Simulation summary

* Mg2GaGe in P2_1/m, monoclinic: r²SCAN absorption of a small sphere in water (400 to 700 nm) 6.3 μm²/μm³, absorption of a small sphere in water (700 to 1350 nm) 6.3 μm²/μm³